DFT results

formula  system  functional  energy of zero-point vibrations [eV]
gaseous SnMe2  name: dimethyltin  ωB97X-D3(BJ)  1.908